## LiPtInPb (F-43m)
PET-OMat-S (machine-learned potential) results
lowest optical phonon at the zone centre (negative if imaginary): 68.74 cm⁻¹

## Pb2TlTaO6 (Fm-3m)
SevenNet-l3i5 (machine-learned potential) results
lowest optical phonon at the zone centre (negative if imaginary): -187.6 cm⁻¹

## Ag₃RbBrICl₂ (P4/mmm)
PET-OMat-S (machine-learned potential) results
lowest optical phonon at the zone centre (negative if imaginary): -80.67 cm⁻¹

## ZrLiS₂ (R3m)
PBE results
lowest optical phonon at the zone centre (negative if imaginary): 152.7 cm⁻¹

## beta-Sn₃N₄, under biaxial strain of +3% in the (0001) plane
PBEsol results
lowest optical phonon at the zone centre (negative if imaginary): 56.45 cm⁻¹

## Sn₃CaBa₂O₉ (Amm2)
MACE-MPA-0 (machine-learned potential) results
lowest optical phonon at the zone centre (negative if imaginary): -123.6 cm⁻¹

## Be4SeTe3 (P-4m2)
PBEsol results
lowest optical phonon at the zone centre (negative if imaginary): 75.86 cm⁻¹
mean electronic relative permittivity: 7.261
long-wavelength refractive index (mean over directions): 2.695

## hexagonal InGaO3 (P63/mmc)
MACE-MPA-0 (machine-learned potential) results
lowest optical phonon at the zone centre (negative if imaginary): 81.27 cm⁻¹

## Ir₃Mo (Pm3̄m)
PBEsol results
lowest optical phonon at the zone centre (negative if imaginary): 117.9 cm⁻¹

## ordered W₀.₅Mo₀.₅Se₂ (Pmmn), -1.5% uniaxial strain parallel to [001]
PBE+D3(BJ) results
lowest optical phonon at the zone centre (negative if imaginary): 27.96 cm⁻¹

## HfSi (Cmmm)
PBEsol results
lowest optical phonon at the zone centre (negative if imaginary): 99.26 cm⁻¹

## hcp Au (P6₃/mmc), under biaxial strain of +1% in the (112̄0) plane
optB88-vdW results
lowest optical phonon at the zone centre (negative if imaginary): 33.66 cm⁻¹

## VTiSr₂Te₆ (P3̄m1)
MACE-MPA-0 (machine-learned potential) results
lowest optical phonon at the zone centre (negative if imaginary): -46.06 cm⁻¹

## BaLiAs (P6̄m2), under biaxial strain of -2.4% in the (0001) plane
PBEsol results
lowest optical phonon at the zone centre (negative if imaginary): 83.72 cm⁻¹

## PbMgC₂N₄ (C2/m)
PET-OMAD-S (machine-learned potential) results
lowest optical phonon at the zone centre (negative if imaginary): 89.54 cm⁻¹

## CoCu (R-3m)
MEAM (force field) results
lowest optical phonon at the zone centre (negative if imaginary): 124.8 cm⁻¹